Simulation summary

Within r²SCAN, without spin-orbit coupling, over all directions, RuTaP [F-43m] is found to have a me* of 0.31 m0.
Within r²SCAN+rVV10, perovskite-type Rh3YB [Pm-3m] is found to have a shear modulus of 96 GPa and a Young's modulus of 248 GPa.
VMgS2 [P4/mmm] was studied in r²SCAN+rVV10, where its total magnetic moment per atom equals 0.0 Bohr magnetons per atom.
VNb2Si6 [C222] was studied in r²SCAN, where its ΔEf equals -0.5 eV/atom.
GaCo4LiO8 [R-3m] was studied in r²SCAN+U, where its shear modulus equals 97 GPa and its Young's modulus equals 250 GPa.
Cd2CuTlSb2Se6 [I-42m] (temperature: 300) was studied in Boltzmann equation in the hybrid HSE06, where its orientationally averaged κph at T = 300 K from the BTE with HSE06 force constants equals 0.25 W/m-K, its lattice thermal conductivity along the least conductive direction at 300 K (BTE, HSE06) equals 0.23 W/m-K, its κph anisotropy ratio (max/min, 300 K, HSE06-BTE) equals 1.23, its mean phonon Γ/ω (HSE06, 300 K) equals 7.1 % and its fraction of the lattice thermal conductivity due to wave-like tunneling at 300 K with the HSE06 hybrid functional equals 60 %.
Within r²SCAN, a (01-12)-oriented surface of Mo2Rb3N5 [R-3c] is found to have a surface energy γ of 0.7 J/m².
Within r²SCAN, Zn3SeS2 [Imm2] is found to have a shear modulus of 34 GPa and a Young's modulus of 88 GPa.